Simulation summary

Calculations on Li2Th(CN2)3 (space group No. 151) (window: 120 400) with r2SCAN meta-GGA yield an absolute Raman efficiency of the dominant line in the 120–400 cm⁻¹ window of 128.1 10⁻⁹ per cm and steradian, a total Raman efficiency S_tot in the 120–400 cm⁻¹ window without LO lines of 663.3 10⁻⁹ per cm and steradian, a Raman area ratio A_peak/A_total (strongest peak within 120–400 cm⁻¹ over full spectrum) of 10 % and a highest Γ-point phonon frequency without LO–TO splitting of 2236 cm-1.